DFT results

crystal	case	theory	remark	base-10 logarithm of the reaction probability per incident gas molecule at 300 °C, if not blocked by the layer
elementary step Al(CH₃)₃* → Al(CH₃)₂* + CH₃* over Mo(110) in the presence of 4.5 preadsorbed N(CH₃)₂ species per nm²	slab area 1.12 × 10⁻¹⁴ cm² per cell	harmonic transition-state theory on RPBE//rev-vdW-DF2	the layer rearranges into a higher form than its reference, and a lower one may exist; the barrier may be far too high, as the top wasn't joined to the reactant; no saddle, as the path falls straight to the products; may be too fast, as any rise to the separated fragments isn't counted	-36.6
reaction Ti(N(CH3)2)3(Cp)* → Ti(N(CH3)2)3* + (Cp)* on Si-terminated C54-TiSi2(111) precovered with 3.3 N(CH3)2 per nm²	slab area 1.82 × 10⁻¹⁴ cm² per cell	harmonic transition-state theory on RPBE//rev-vdW-DF2	may be too fast, as any rise to the separated fragments isn't counted	-45.0